{"compound": "Ni5Ag3In4", "space_group": "P3m1", "system": "+4.5% uniaxial strain along [11-20]", "method": "r2SCAN", "average volume per atom [Å3/atom]": 15.6}
{"compound": "AuMoZr₂", "space_group": "P4/mmm", "method": "M06-SX", "computed band gap [eV]": 0.00}
{"compound": "CuTa", "space_group": "Pm3̄m", "method": "WC", "density of electronic states g(E) within roughly 0.2 eV on either side of the Fermi level [states/eV per atom]": 0.492}
{"compound": "Cs₄O₄Pt", "space_group": "C2/m", "method": "OFR2", "remark": "doubtful: it includes the strain energy of another functional's geometry", "enthalpy of formation [eV per atom]": -1.15}
{"compound": "BaRhSO6", "space_group": "P312", "method": "optPBE-vdW", "enthalpy of formation [eV per atom]": -1.52}
{"compound": "CsCl-type SSr", "system": "under 1.5 GPa pressure", "method": "AM05", "electron effective mass [m0]": 0.33}
{"compound": "Ba2SrAu", "space_group": "Pmmn", "method": "SG4", "remark": "doubtful: it includes the strain energy of another functional's geometry", "enthalpy of formation [eV per atom]": -0.29}
{"compound": "Fe₂Mn₃Ni", "space_group": "P3m1", "method": "PET-OMat-S (machine-learned potential)", "average volume per atom [Å3/atom]": 10.9}
{"compound": "Pd9CuSn2", "space_group": "P4/mmm", "system": "-1% uniaxial strain along [110]", "method": "r2SCAN", "density of electronic states g(E) within roughly 0.4 eV on either side of the Fermi level [states/eV per atom]": 0.752, "energy relative to the unstrained structure [meV atom⁻¹]": 0.526, "uniaxial stress (+ tensile, − compressive) [GPa]": -1.181}
{"compound": "Magnéli phase O₁₇V₉", "system": "+0.75% equibiaxial strain in (001)", "method": "HSE06", "remark": "doubtful: the run may have ended in a false, metastable or unconverged electronic or spin state", "computed band gap [eV]": 0.00}
{"compound": "HfP₂Sb₂Zr₃", "space_group": "P3m1", "system": "-1% equibiaxial strain in (101̄0)", "method": "r2SCAN", "density of electronic states g(E) within roughly 0.2 eV on either side of the Fermi level [states/eV per atom]": 0.238, "energy relative to the unstrained structure [meV atom⁻¹]": 2.839, "direction-averaged in-plane stress σ_ip (positive for tension) [GPa]": -2.206}
{"compound": "ClF₃Ge", "space_group": "Cmc2₁", "system": "under 4 GPa pressure", "method": "rVV10", "average volume per atom [Å3/atom]": 15.3}